DFT results

As measured, ZnAl2O4 (Fd-3m) has a formation enthalpy of -2067 kJ/mol, or -3.06 eV/atom (cubic).
Q: What does HSEsol give for gahnite (zinc aluminate)?
A: The ΔH_f is -2.86 eV/atom.